r2SCAN+SOC gives ZnPt4Zr2Mg (R-3m) (R-3m site ordering, fraction of unlike pairs = 50%) (remark: doubtful: it includes the strain energy of another functional's geometry) a formation energy from the elements of -0.89 eV per atom.